Simulation summary

Task: estimate the HSE06 result for a silver dopant on a magnesium site in tetragonal MgCs3H5 (I4/mcm) (1 in 4).
Answer: net spin moment of the cell 0.997 μB and largest spin moment on one atom 0.222 μB

Task: estimate the PBEsol result for the (10-10) facet of hexagonal Ni3Ba (P63/mmc) (10.6 Å film).
Answer: surface energy 1.6 J/m2

Q: What does HSE06 give for the (11-20) facet of trigonal Al2Au2MgBa (P-3m1) (9.0 Å film) (remark: doubtful: it includes the strain energy of another functional's geometry)?
A: The surface energy is 0.8 J/m2.

Task: estimate the MS-PBEl result for an indium dopant on a palladium site (site 1 of 2) in TiAl3-type Pd3Ta (1 in 27).
Answer: density of states within about 0.4 eV of the Fermi level 0.391 states/eV per atom

Q: What does PBEsol give for a neutral Nb-on-Al antisite (site 2 of 2) in D022 NbAl3 (I4/mmm) (36-atom cell, Nb-rich)?
A: The formation energy is 1.5 eV.

Task: estimate the RS-DDH result for Ga substituting for Al (site 2 of 6) in Al6BAs7 (R3m) (1 in 24).
Answer: computed widest gap near the Fermi level 0.999 eV and computed gap between filled and empty levels 0.999 eV

Q: What does PBEsol give for a 2D form of CuC4N2H4Cl2?
A: The largest spin moment on one atom is 0.531 μB.

Q: What does MACE-MPA-0 (machine-learned potential) give for hexagonal PdNiGe (P-62m)?
A: The shear modulus (Hill average) is 28.40 GPa, the Young's modulus (Hill average) is 80.04 GPa, the elastic constant C11 is 212.2 GPa, the elastic constant C12 is 178.7 GPa, the elastic constant C13 is 134.8 GPa and the elastic constant C33 is 132.6 GPa.

Task: estimate the HSE06 result for the (0 1 0) facet of monoclinic Sn2PtLa2 (C2/m) (9.3 Å film).
Answer: work function 3.5 eV

Task: estimate the r2SCAN result for the (1 0 0) facet of monoclinic MoTi3N2 (C2/m) (8.5 Å film).
Answer: surface energy 1.8 J/m2

Task: estimate the HSE06 result for tetragonal In6AgBa (P4/mmm).
Answer: density of states within about 0.4 eV of the Fermi level 0.292 states/eV per atom

Task: estimate the r2SCAN result for the (101) surface of Y8InSe4 (I4/m) (11.3 Å film).
Answer: work function 3.1 eV